First-principles data

DFT-r2SCAN predicts that CsTe2O6 (No. 166) has a density of 5.66 g/cm³, an energy above competing phases of -98 meV/atom and a cohesive energy of 3.76 eV/atom.
DFT-r2SCAN gives VSiO3 (No. 15) a density of 4.05 g/cm³, an energy above competing phases of 35 meV/atom and a cohesive energy of 6.26 eV/atom.
DFT-r2SCAN gives ordered Sn0.75Ge0.25HPO3 (No. 1) a density of 3.21 g/cm³, an energy above competing phases of 36 meV/atom and a cohesive energy of 4.54 eV/atom.
r2SCAN+rVV10 gives Mg2HgTe3 (magnesium mercury telluride) (No. 36) a density of 5.17 g/cm³, an energy above competing phases of 14 meV/atom and a cohesive energy of 2.71 eV/atom.
DFT-r2SCAN gives Cu17AlP9 (Pmm2) a density of 6.25 g/cm³, an energy above competing phases of 21 meV/atom, a cohesive energy of 3.86 eV/atom and a states at Fermi level of 0.38 per eV per atom.
DFT-r2SCAN gives Ir36Zn21Al12Si3H (No. 8) (spin-unpolarized) a density of 14.93 g/cm³, a cohesive energy of 5.32 eV/atom and a states at Fermi level of 0.209 per eV per atom.
r2SCAN+rVV10 gives BaMgSbF (No. 129) a density of 4.90 g/cm³, an energy above competing phases of -29 meV/atom and a cohesive energy of 4.14 eV/atom.
DFT-r2SCAN predicts that Sc2GeO5 (P-1) has a density of 4.12 g/cm³, an energy above competing phases of 16 meV/atom and a cohesive energy of 6.37 eV/atom.
DFT-r2SCAN predicts that Rh3Pt2Ga2 intermetallic (No. 72) has a density of 13.60 g/cm³, an energy above competing phases of 103 meV/atom, a cohesive energy of 5.13 eV/atom and a states at Fermi level of 0.89 per eV per atom.
DFT-r2SCAN predicts that LiCuP2N4 (No. 17) has a density of 4.16 g/cm³, an energy above competing phases of 14 meV/atom and a cohesive energy of 4.54 eV/atom.
DFT-r2SCAN predicts that Mg2NbN3 (magnesium niobium nitride) (No. 14) has a density of 4.83 g/cm³, an energy above competing phases of 11 meV/atom and a cohesive energy of 5.27 eV/atom.
DFT-r2SCAN predicts that Ti13Nb3N16 (titanium niobium nitride) (No. 221) has a density of 6.00 g/cm³, an energy above competing phases of 44 meV/atom, a cohesive energy of 6.69 eV/atom and a states at Fermi level of 0.42 per eV per atom.
DFT-r2SCAN predicts that LiSrCo25Ni15Al4B12 (R3m) has a density of 7.74 g/cm³, an energy above competing phases of 54 meV/atom, a cohesive energy of 5.04 eV/atom and a states at Fermi level of 0.64 per eV per atom.
r2SCAN+rVV10 gives ZrOSe (No. 198) a density of 6.25 g/cm³, an energy above competing phases of 15 meV/atom and a cohesive energy of 6.51 eV/atom.
DFT-PBEsol gives Th2O2S (P-3m1) a density of 9.93 g/cm³, an energy above competing phases of 30 meV/atom and a states at Fermi level of 0.32 per eV per atom.
r2SCAN+rVV10 gives Zn2NCl (No. 33) a density of 4.57 g/cm³, an energy above competing phases of -100 meV/atom and a cohesive energy of 3.05 eV/atom.
DFT-r2SCAN gives In2V2O7 (indium vanadium oxide) (No. 227) a density of 6.19 g/cm³, an energy above competing phases of 87 meV/atom and a cohesive energy of 5.29 eV/atom.
r2SCAN+rVV10 gives Bi3SeS3 (P21/m) a density of 6.76 g/cm³, an energy above competing phases of 123 meV/atom, a cohesive energy of 3.10 eV/atom and a states at Fermi level of 0.27 per eV per atom.
DFT-r2SCAN gives TiHg2 intermetallic (No. 194) (spin-unpolarized) a density of 12.34 g/cm³, a cohesive energy of 1.78 eV/atom and a states at Fermi level of 0.838 per eV per atom.
r2SCAN+rVV10 gives BaSn30MoSe32 (P1) a density of 6.05 g/cm³, an energy above competing phases of 43 meV/atom, a cohesive energy of 3.61 eV/atom and a states at Fermi level of 0.00 per eV per atom.
DFT-r2SCAN gives Hf16Ni31HgAl16 (Cm) a density of 9.88 g/cm³.
DFT-r2SCAN gives Be4BO4N (No. 160) a density of 3.13 g/cm³ and a cohesive energy of 6.34 eV/atom.
DFT-r2SCAN predicts that Lu11Y11Ag2O36 (lutetium yttrium silver oxide) (No. 1) has a density of 7.14 g/cm³, an energy above competing phases of 92 meV/atom and a cohesive energy of 6.82 eV/atom.
DFT-r2SCAN gives Ag2HgGeSe2S2 (No. 1) (spin-unpolarized) a density of 6.03 g/cm³ and a cohesive energy of 2.90 eV/atom.
r2SCAN+rVV10 predicts that Ba2(PO4)I (No. 57) has a density of 5.24 g/cm³, an energy above competing phases of 13 meV/atom and a cohesive energy of 5.59 eV/atom.
DFT-r2SCAN gives ZrTeO5 (C2/c) a density of 5.61 g/cm³, an energy above competing phases of -31 meV/atom and a cohesive energy of 5.33 eV/atom.
DFT-r2SCAN gives Cu3Au-type ScPt3 a density of 16.63 g/cm³, an energy above competing phases of -134 meV/atom, a cohesive energy of 6.39 eV/atom and a states at Fermi level of 0.73 per eV per atom.
DFT-r2SCAN gives NiAu6Zn intermetallic (No. 225) a density of 16.70 g/cm³, an energy above competing phases of 64 meV/atom, a cohesive energy of 3.34 eV/atom and a states at Fermi level of 0.32 per eV per atom.
r2SCAN+rVV10 gives CsCu4Sb3 (cesium copper antimonide) (No. 123) a density of 6.95 g/cm³, an energy above competing phases of 107 meV/atom, a cohesive energy of 3.27 eV/atom and a states at Fermi level of 0.26 per eV per atom.
DFT-r2SCAN predicts that Cs2ZnHf5N8 (cesium zinc hafnium nitride) (No. 10) has a density of 9.75 g/cm³, an energy above competing phases of 48 meV/atom and a cohesive energy of 5.91 eV/atom.
r2SCAN+rVV10 predicts that HgAl2S4 (mercury aluminum sulfide) (No. 112) has a density of 4.07 g/cm³, an energy above competing phases of 11 meV/atom and a cohesive energy of 3.91 eV/atom. In the lab, HgAl2S4 (tetragonal, chalcopyrite type, I-4) shows a density of 4.11 g/cm³ (X-ray density).
DFT-r2SCAN gives Zr5Ge3 (zirconium germanide) (No. 140) a density of 7.13 g/cm³, an energy above competing phases of 56 meV/atom, a cohesive energy of 5.83 eV/atom and a states at Fermi level of 0.50 per eV per atom. Experimentally, Zr5Ge3 (Mn5Si3 type, P63/mcm) has a density of 7.29 g/cm³ (x-ray density).